First-principles data

## an uncharged 180° domain wall in an SnS-type monolayer of SiS, started on a row with an upper metal, two walls per 10 cells
DFT-PBEsol results
remark: not checked against measurements; the wall may be at a saddle, and functionals differ widely
wall energy (negative if stripes are preferred): 259.87 meV/Å
wall width (from the steepest gradient between rows): 3.8 Å
peak polar displacement between the walls as a share of the uniform layer's: 1.06

## charge-neutral 180° DW in monolayer SnS-type GeSe, at +4% strain along the armchair axis with the other axis held, started on a row with an upper metal, two walls per 10 cells
DFT-PBEsol results
remark: not checked against measurements; the wall may be at a saddle, and functionals differ widely
wall energy (negative if stripes are preferred): 62.29 meV/Å
wall width (from the steepest gradient between rows): 7.1 Å
peak polar displacement between the walls as a share of the uniform layer's: 0.98

## uncharged 180° domain wall in a CuInP2S6-type monolayer of CuBiP2S6, started between two rows of mobile ions, two walls per 4 cells
r2SCAN+rVV10 results
remark: not checked against measurements; the wall may be at a saddle, and functionals differ widely
wall energy (negative if stripes are preferred): -2.48 meV/Å
wall width (from the steepest gradient between rows): 5.6 Å
peak polar displacement between the walls as a share of the uniform layer's: 0.99

## uncharged 180° domain wall in a CuInP2S6-type monolayer of CuGaP2Se6, started between two rows of mobile ions, two walls per 2 cells
r2SCAN+rVV10 results
remark: not checked against measurements; the wall may be at a saddle, and functionals differ widely
wall energy (negative if stripes are preferred): -7.05 meV/Å
peak polar displacement between the walls as a share of the uniform layer's: 1.02